Computed values

Calculations on Ce-doped Zn2SnO4 (P4122), 6.25% Ce_Zn, 1.5×10²¹ cm⁻³ (periodically repeated neutral dopants, site with 4 O neighbors and point symmetry 2, r2SCAN lattice constants of the pristine host, no SOC) with r²SCAN (remark: not checked against measurements) yield a mean energy of the third-lowest majority-spin Ce f level in the conduction band (above the valence band edge) of 4.89 eV, a bottom of the third-lowest majority-spin Ce f level in the conduction band (above the valence band edge) of 4.57 eV, a top of the third-lowest majority-spin Ce f level in the conduction band (above the valence band edge) of 5.10 eV, a filling of the third-lowest majority-spin Ce f level in the conduction band of 0.0 % and a share on Ce of the third-lowest majority-spin Ce f level in the conduction band of 86 %.